DFT results

| formula | space group | case | functional | remark | result |
|---|---|---|---|---|---|
| Tm2O2Te | P-3m1 | - | PBEsol+U | doubtful: the run may have ended in a false, metastable or unconverged electronic or spin state | magnetic moment 0.72 μB per atom |
| In2B2Al3P7 | R3m | - | PET-OMat-S+D3(BJ) (machine-learned potential) | - | volume 19.1 Å³ per atom |
| SnW2Se4Te2 | P3m1 | - | rVV10 | - | volume 25.1 Å³ per atom |
| Al3Sb2As | Cmcm | - | GGA-PBEsol | - | density of states within about 0.4 eV of the Fermi level 0.353 states/eV per atom |
| Al2ZnO4 spinel | Fd-3m | biaxially strained by +1.2% in the (111) plane | HSE | - | electron effective mass 0.36 electron masses |
| FrTlMnF5 | Pmmm | - | HSE | - | density 5.521 g/cm³; mean distance to the nearest neighbour 2.209 Å; lattice constant a 4.249 Å; lattice constant b 6.099 Å; lattice constant c 6.701 Å; mean distance from the Tl site to its 10 nearest neighbours 3.041 Å |
| WVB4 | Pmma | - | GGA-PBEsol | - | formation energy -0.46 eV per atom |
| MgCo2F6 | P-31m | - | CHGNet 0.3.0 (machine-learned potential) | doubtful: it relaxed to a cell whose proportions differ from the given one's by over 8% | lowest optical phonon at the zone centre (negative if imaginary) 75.05 cm⁻¹ |
| CoRu2Ta | Pmm2 | - | HSE | - | computed band gap 0.00 eV |
| C2H14F4O5SZr | P-1 | - | optB86b-vdW | - | computed smallest direct gap 4.682 eV |
| In2Al4As3P3 | P3m1 | +1.5% biaxial strain in the (0001) plane | HSE | - | lattice constant a 4.098 Å; lattice constant c 19.68 Å; density 3.802 g/cm³; mean distance to the nearest neighbour 2.431 Å; shortest distance from As to its first shell of neighbours 2.443 Å; longest distance from As to its first shell of neighbours 2.640 Å |
| Al2CdSiO6 | R3 | - | r²SCAN | doubtful | hole mass (harmonic mean over directions) 1.846 m_e |